TiV3 [P4/nmm], (100) surface, 4.5 Å film by HSE → density of electronic states g(E) within roughly 0.2 eV on either side of the Fermi level 0.692 states/eV per atom
PdNiCu [I4mm] by vdW-DF-cx → density of electronic states g(E) within roughly 0.2 eV on either side of the Fermi level 1.411 states/eV per atom, ⟨vF⟩ 2.430 10⁵ m/s, spin polarization around the Fermi energy -64.68 %, maximum spin magnetic moment on a single atom 0.501 Bohr magnetons
hexagonal NiHf6Se2 [P-62m] by HSE → density of electronic states g(E) within roughly 0.2 eV on either side of the Fermi level 0.399 states/eV per atom
orthorhombic MoTi [Pmmn], (001)-oriented surface, film thickness 8.9 Å by v2-sregTM → density of electronic states g(E) within roughly 0.2 eV on either side of the Fermi level 1.572 states/eV per atom
hexagonal AlAuNb4C2 [P-6m2], (11-20)-oriented surface, film thickness 4.7 Å by HSE → density of electronic states g(E) within roughly 0.2 eV on either side of the Fermi level 0.360 states/eV per atom
trigonal Ga2Cu3NiHf2 [P3m1], (11-20)-oriented surface, film thickness 8.2 Å by HSE → density of electronic states g(E) within roughly 0.2 eV on either side of the Fermi level 0.537 states/eV per atom
rhombohedral V3C2 [R-3c] by GGA-PBEsol → density of electronic states g(E) within roughly 0.2 eV on either side of the Fermi level 0.666 states/eV per atom, VRH shear modulus G 137.8 GPa, isotropic Young's modulus in the Voigt–Reuss–Hill (VRH) scheme 354.8 GPa, elastic stiffness constant C11 439.9 GPa, elastic stiffness constant C12 209.3 GPa, elastic stiffness constant C13 185.6 GPa
Sn5Se6 [C2/m], (010) surface, 12.3 Å film by GGA-PBEsol → density of electronic states g(E) within roughly 0.2 eV on either side of the Fermi level 0.282 states/eV per atom
rhombohedral Ni2Y2Se [R-3m], (10-11)-oriented surface, film thickness 13.4 Å by GGA-PBEsol → density of electronic states g(E) within roughly 0.2 eV on either side of the Fermi level 0.826 states/eV per atom, maximum spin magnetic moment on a single atom 0.010 Bohr magnetons
tetragonal Ru2LaGeSi [I4mm], (100)-oriented surface, film thickness 8.5 Å by GGA-PBEsol → density of electronic states g(E) within roughly 0.2 eV on either side of the Fermi level 0.804 states/eV per atom
cubic PdBaGe [P213], (110)-oriented surface, film thickness 14.3 Å by HISS → density of electronic states g(E) within roughly 0.2 eV on either side of the Fermi level 0.255 states/eV per atom
LaZnSi [I41md], (110) surface, 6.0 Å film by r²SCAN → density of electronic states g(E) within roughly 0.2 eV on either side of the Fermi level 0.535 states/eV per atom
ZnAl [P4/nmm], (100) surface, 12.7 Å film by optB88-vdW → density of electronic states g(E) within roughly 0.2 eV on either side of the Fermi level 0.342 states/eV per atom
rhombohedral Cu2AgSr [R3m], (11-20)-oriented surface, film thickness 8.6 Å by DFT-LDA → density of electronic states g(E) within roughly 0.2 eV on either side of the Fermi level 0.430 states/eV per atom
Ni2GaS3 [Cc], (010) surface, 5.4 Å film by HISS → density of electronic states g(E) within roughly 0.2 eV on either side of the Fermi level 0.589 states/eV per atom
ZrRuSb [F-43m], (110) surface, 11.1 Å film by GGA-PBEsol → density of electronic states g(E) within roughly 0.2 eV on either side of the Fermi level 0.998 states/eV per atom